Simulation summary

Formula & Symmetry & Functional & Remark & Θ_D (elastic) [K] \\
\hline
ZrRh8Sb2 & Immm & PBEsol & - & 356.3 \\
intermetallic Sr3LiPd3 & Cmcm & r2SCAN & - & 211.9 \\
Fe3Ni5 & Cmmm & PET-OMat-S (machine-learned potential) & - & 472.7 \\
intermetallic BaCd & Pmma & r2SCAN & - & 154.8 \\
YCuOSe & P4/nmm & PBEsol & - & 335.3 \\
TiTaZnC (titanium tantalum zinc carbide) & R3m & PBEsol & - & 426.3 \\
CsKO8BrCl & R3m & HSE06 & - & 154.6 \\
Ca3Bi3As2PSe3 & Cm & r2SCAN & - & 263.0 \\
Be3ZnTe3S & R3m & optPBE-vdW & - & 326.5 \\
intermetallic NiAu2 & I4/mmm & PBEsol & - & 202.6 \\
intermetallic TiCoNi4Al4 & Cm & PBEsol & - & 529.3 \\
Ag4Hg2SeSI4 & Cm & r2SCAN & - & 103.7 \\
BaAg2VSeS3 & P1 & SevenNet-l3i5 (machine-learned potential) & - & 172.7 \\
GaAl2PSb2 & Imm2 & r2SCAN & - & 334.8 \\
In2Ga3P2Sb3 & Cm & PBEsol & - & 266.3 \\
Sr2AlGeBi & P21/m & PET-OMAD-S (machine-learned potential) & - & 189.5 \\
HfTi2AlN & Cmcm & PBEsol & - & 528.7 \\
Zn4S3Te & I-42m & PBEsol & - & 308.3 \\
CaMg2Cu2 & C2/m & PBEsol & - & 306.4 \\
CsPbI2Br & Cmc21 & PET-OMAD-S (machine-learned potential) & - & 105.0 \\
intermetallic In9GaPb2 & Pmmm & PET-OMAD-S (machine-learned potential) & doubtful: it relaxed to a cell whose proportions differ from the given one's by over 8% & 91.60 \\
Sc6GeS5 & C2/m & PBEsol & - & 498.5 \\
Th2PAsO & P2/m & PBEsol & - & 191.7 \\
Rh4As4Te3Se & R3 & HSE06 & - & 402.5 \\